DFT results

[DFT (PBE)] cubic SnGe in F-43m: energy relative to the I-4m2 phase = -138.0 meV/atom
[PBEsol+D3] tetragonal Ca₂ZnO₂Cl₂ in I4/mmm, at 10 GPa: minimum optical phonon frequency ω_min at the Γ point (imaginary modes negative) = 128.0 cm-1